Computed values

Formula  Symmetry  System  Method  Remark  Result
ferroelectric orthorhombic hafnium oxide  -  Si–O defect pair (Si_Hf–Oᵢ), charge -2, at a 3-fold site of O, C1 symmetry, local vibrational mode: the highest of 3 found about its light atoms, mainly a stretch of Si-O  r2SCAN meta-GGA  its lab check passed, but had no case like this  harmonic wavenumber 858 cm-1; harmonic wavenumber (³⁰Si in place of ²⁸Si at the defect's Si) 852 cm-1; harmonic wavenumber (¹⁸O in place of ¹⁶O at the defect's O) 839 cm-1
diamond-cubic Ge  Fd-3m  S on Ge's site, at the measured lattice, charge 0, C3v symmetry, local vibrational mode: the only one, 2-fold degenerate  r2SCAN meta-GGA  the structure may be metastable in r2SCAN; may depend on the cell's size and k-points  harmonic wavenumber 301 cm-1
(101) surface of α-cristobalite SiO₂ with 4.9 Q³ silanols/nm²  -  band of the bend of OH bonded to Si (mixed with the motion of the slab's own bonds; the lower in wavenumber of 2 such; one mode per cell) at the reacting site after the step O-HfBr3* + NH3 → O-HfBr2(NH2)* + HBr (earlier: HfBr4 binds at O-H and loses Br as HBr), 1.6 nm² cell  HSE06-D3(BJ)  such values missed their lab check in r2SCAN+rVV10; the product may have lower forms; less sure, as it couples to atoms that were held  harmonic wavenumber 872 cm-1
otherwise hydrogen-terminated Si(110) surface  -  band of the umbrella of GeH3 bonded to Ge (one mode per cell) at the reacting site after the step Ge2H6(g) → Ge2H5* + H* (at two bonded surface atoms (bare Si and bare Si)), 1.3 nm² cell  GGA-PBEsol  the product may have lower forms  harmonic wavenumber 746 cm-1
wurtzite GaN  P63mc  Be on Ga's site next to F on N's site, charge +1, Cs symmetry, local vibrational mode: the 2nd highest of 5  RPBE at r2SCAN's lattice  may lie within the host's longitudinal optical band  harmonic wavenumber 799 cm-1
bare ruthenium (0001) substrate  -  band of the symmetric Ru-O stretch of O bonded to two Ru (one mode per cell) at the reacting site after the step RuO4 → RuO3* + O*, 1.0 nm² cell  r2SCAN+rVV10  such values missed their lab check in r2SCAN+rVV10; the product may have lower forms  harmonic wavenumber 620 cm-1
a-InGaZnO₄ terminated by OH at an areal density of 6.9 nm⁻²  -  band of the Ga-O stretch of O bonded to Ga and Si (mixed with the Si-O stretch of O bonded to Ga and Si; symmetric Si-C stretch of CH3 bonded to Si; one mode per cell) at the reacting site after the step O-H* + SiMe3(NMe2) → O-SiMe3* + HNMe2, 1.2 nm² cell  rev-vdW-DF2  such values missed their lab check in r2SCAN+rVV10; one small patch, and a learned potential made the glass; the product may have lower forms  harmonic wavenumber 495 cm-1
β-Si₃N₄(0001) (NH₂: 6.0 nm⁻², NH: 6.0 nm⁻²)  -  band of the bend of NH bonded to two Si (2 modes per cell) at the reacting site before the step Ru(dmbd)(CO)3 → Ru(dmbd)(CO)2* + CO (dmbd = 2,3-dimethylbutadiene), 1.5 nm² cell  rev-vdW-DF2  such values missed their lab check in r2SCAN+rVV10  harmonic wavenumber (intensity-weighted mean) 1191 cm-1
zinc blende gallium phosphide  F4̄3m  vacancy–H defect pair (V_P–Hᵢ), charge 0, C2v symmetry, local vibrational mode: the 2nd highest of 3, a bend or wag of H across its bonds to Ga and Ga  RPBE at r2SCAN's lattice  the cell may be too small; may depend on the cell's size and k-points  harmonic wavenumber 728 cm-1
bare Ir(111)  -  band of the antisymmetric deformation of CH3 bonded to C (mixed with the bend of CH bonded to two C and Ru; 2 modes per cell) at the reacting site after the step Ru(EtCp)2 → C14H17Ru* + H* (Ru(EtCp)2 dissociates at a C-H bond of an ethyl's CH3), 1.0 nm² cell  rev-vdW-DF2  such values missed their lab check in r2SCAN+rVV10; the product may have lower forms  harmonic wavenumber (intensity-weighted mean) 1433 cm-1
bare rhodium (111) substrate  -  band of the in-plane vibration of H bonded to three Rh (the lower in wavenumber of 2 such; 2 modes per cell) at the reacting site after the step H2 → H* + H* (H2 dissociates at a bond to H), 1.0 nm² cell  r2SCAN+rVV10  such values missed their lab check in r2SCAN+rVV10; the product may have lower forms  harmonic wavenumber (intensity-weighted mean) 743 cm-1; harmonic wavenumber with D in place of H 526 cm-1
bixbyite yttrium oxide  -  Al–N defect pair (AlY–NO), charge -1, C1 symmetry, local vibrational mode: the only one found about its light atoms  HSE06 at r2SCAN's lattice  its lab check passed, but had no case like this; may lie within the host's longitudinal optical band  harmonic wavenumber 650 cm-1
zinc-blende GaAs  F-43m  Si on As's site next to a vacancy of As, charge 0, C1 symmetry, local vibrational mode: the 3rd highest of 3, mainly a stretch of Ga-Si  HSE06 at r2SCAN's lattice  -  harmonic wavenumber (64-site cell, one k-point) 354 cm-1
wurtzite aluminum nitride  -  B–Ca defect pair (BAl–CaAl), charge +1, C1 symmetry, local vibrational mode: the 2nd highest of 2  PBEsol at r2SCAN's lattice  may lie within the host's longitudinal optical band  harmonic wavenumber 949 cm-1
zinc blende indium phosphide  F4̄3m  Be–Mg defect pair (BeIn–MgIn), charge 0, Cs symmetry, local vibrational mode: the highest of 11 found about its light atoms  PBEsol at r2SCAN's lattice  the defect has a further local mode, which wasn't calculated; further local modes may be missing  harmonic wavenumber (64-site cell, one k-point) 568 cm-1